At the r²SCAN level, Zn replacing Au (site 2 of 3) in trigonal Sn$_{6}$CuAu$_{5}$ (P$\bar{3}$m1) (6.67% Zn doping) shows a unit-cell parameter a of 4.330 Å, a lattice parameter c of 16.37 Å, a mean dopant-site bond length (CN = 8) of 2.798 Å and a volume change per atom of -0.185 %.